First-principles data

With PBEsol, we obtain for a (10-10)-oriented surface of hexagonal Laves phase HfAl2 (thickness t = 9.0 Å) a DOS near EF (about ±0.2 eV) of 0.488 states/eV per atom.

With HSE06, we obtain for the point defect Ti_Lu (site 2 of 2) in tetragonal Lu2NbVO8 (space group I-4, No. 82) (1 in every 4 substituted) a computed largest Eg near the Fermi energy of 2.898 eV, a computed gap between the highest occupied and lowest unoccupied levels of 0.000 eV, a total magnetic moment per cell of 1 Bohr magnetons and a maximum local spin moment of 0.381 Bohr magnetons.